Computed values

Task: estimate the Boltzmann transport at a constant relaxation time (r²SCAN's bands fitted to HSE06's, with spin-orbit coupling) result for MoSiSe$_{4}$ (space group P-3m1, no. 164) (temperature: 300, bands: hse06, doping: 20).
Answer: S (n-type, 10²⁰ cm⁻³, 300 K, constant τ) -102 uV/K, n-type conductivity mass at 300 K and a doping level of 10²⁰ cm⁻³ 0.38 m_0, Fermi surface complexity factor at 300 K for an electron concentration of 10²⁰ cm⁻³ 3.0, n-type PF_max (300 K, τ = 10 fs) 9.0 μW/(cm K²), (S²σ)_max for electron doping along the highest-PF axis (CRTA, τ = 10 fs, T = 300 K) 13.5 μW/(cm K²) and n-type power factor anisotropy at 300 K (best-axis peak over worst-axis value at the same doping) 1000